Compound	System	Theory	Remark	0 K thermochemical limit for the reaction [eV]
dipolar dissociation (DD) channel e⁻ + FeCl(CO)4 → Cl⁻ + [Fe(CO)4]⁺ + e⁻ (gas phase)	-	ωB97M-V//ωB97X-D3(BJ)	not checked against measurements; a ground state's spin is unsure	6.61
gas-phase ion-pair formation e⁻ + BMe2F → BMe2⁺ + F⁻ + e⁻	-	ωB97M-V//ωB97X-D3(BJ)	not checked against measurements	9.89
gas-phase dissociative electron attachment e⁻ + InCl2(OSiMe3) → InCl2 + OSiMe3⁻	-	PBE0-D3(BJ)//ωB97X-D3(BJ)	not checked against measurements	0.77
the gas-phase dissociative electron attachment e⁻ + YCl3(AsH3) → YCl2(AsH3)⁻ + Cl	-	CCSD(T)//ωB97X-D3(BJ)	not checked against measurements; a ground state's spin is unsure	4.30
the gas-phase dissociative ionization e⁻ + PtMe2(cod) → PtMe(cod) + CH3⁺ + 2 e⁻	cod: 1,5-cyclooctadiene	ωB97M-V//ωB97X-D3(BJ)	not checked against measurements	12.78
Cl⁺ + La + 2e⁻ channel in the electron ionization of gas-phase LaCl	-	r²SCAN-D4//ωB97X-D3(BJ)	not checked against measurements; includes a large, rough spin-orbit shift; a ground state's spin is unsure; an atom's spin-orbit lowering may be too small	18.14
process CHF2CF2CH2F(g) + e⁻ → CHF2CFCH2F(g) + F⁺(g) + 2e⁻	parent molecule: 1,1,2,2,3-pentafluoropropane	CCSD(T)//ωB97X-D3(BJ)	-	22.39
gas-phase ion-pair formation e⁻ + HfCl3(OPh) → HfCl3⁺ + OPh⁻ + e⁻	-	ωB97M-V//ωB97X-D3(BJ)	not checked against measurements	10.17
gas-phase dissociative electron attachment e⁻ + IrCp(CO) → Ir(CO)⁻ + Cp	-	r²SCAN-D4//ωB97X-D3(BJ)	not checked against measurements; a ground state's spin is unsure	1.94
gas-phase dissociative electron attachment e⁻ + SnHEt → SnEt + H⁻	-	PBE0-D3(BJ)//ωB97X-D3(BJ)	not checked against measurements	1.93
the gas-phase dissociative ionization e⁻ + BBr3(CO) → BBr2(CO)⁺ + Br + 2 e⁻	-	B2GP-PLYP-D3(BJ)//ωB97X-D3(BJ)	not checked against measurements	10.49
gas-phase dissociative electron attachment e⁻ + GeMe2I2 → GeMeI2 + CH3⁻	-	B2GP-PLYP-D3(BJ)//ωB97X-D3(BJ)	not checked against measurements	3.20